Q: What does DFT (PBEsol) give for CdCsMg3P3 in Pmm2, No. 25?
A: The CBM effective mass is 0.34 m0.